crystal & symmetry & method & remark & formation energy from the elements [eV/atom] \\
\hline
Li2AlRhO4 & P2/m, no. 10 & DFT (r2SCAN) & - & -2.19 \\
Y3PtGa3Si2 & P-62m & DFT (r2SCAN) & - & -0.88 \\
Ag2CdThTe4 & P2/m, no. 10 & PET-MAD-S 1.6 (machine-learned potential) & - & -0.61 \\
Mg4Ag3Ga & P4/mmm & r2SCAN+SOC & - & -0.19 \\
Cu2Si & R-3m & optB88-vdW & - & 0.12 \\
Hf2RuNi & P4/mmm & RPA@r2SCAN & doubtful: it includes the strain energy of another functional's geometry & -0.56 \\
Ta2VCo2Mo & C2/m, no. 12 & PET-OMat-S (machine-learned potential) & - & -0.15 \\
BiSb3S4Se2 & Cm & DFT (LDA) & doubtful: it includes the strain energy of another functional's geometry & -0.33 \\
LaPd2Ga & R-3m, no. 166 & MS2 & - & -0.82 \\
Al4PAs3 & P-4m2, no. 115 & PET-MAD-S 1.6+D3(BJ) (machine-learned potential) & - & -0.62 \\
RbKH2Cl4 & I422 & r2SCAN+D4 & - & -1.48 \\
RhAsTe & P213 & DFT (PBEsol) & - & -0.50 \\
TaCu & Pmmn, no. 59 & DFT (PBEsol) & - & 0.09 \\
VZrTa2Ge2 & I4mm, no. 107 & hybrid DFT (HSE06) & - & -0.44 \\
CdZnAl4O8 & R3m, no. 160 & hybrid DFT (HSE06) & - & -2.53 \\
CaCdSe2 & P4/mmm, no. 123 & MS2 & doubtful: it includes the strain energy of another functional's geometry & -1.29 \\
calcium hexafluoroplumbate(IV) (CaPbF6) & R-3, no. 148 & DFT (LDA) & doubtful: it relaxed to a cell whose proportions differ from the given one's by over 8% & -2.84 \\
Ir2CuSn & Fm-3m & DFT (r2SCAN) & - & -0.03 \\
KAgC2 & P4/mmm, no. 123 & hybrid DFT (HSE06) & doubtful: it includes the strain energy of another functional's geometry & 0.33 \\
PbSn4SeTe4 & I4/mmm, no. 139 & PET-MAD-S 1.6 (machine-learned potential) & - & -0.35 \\
Cu2HgSnS4 & I-42m & PET-OMAD-S (machine-learned potential) & - & -0.34 \\
Ga2NP & Pmc21 & PET-MAD-S 1.6+D3(BJ) (machine-learned potential) & - & -0.44 \\
TaVAu6 & Cmmm, no. 65 & BEEF-vdW & - & 0.08 \\
ScAg5 & P4/mmm, no. 123 & rev-vdW-DF2 & doubtful: it includes the strain energy of another functional's geometry & -0.11 \\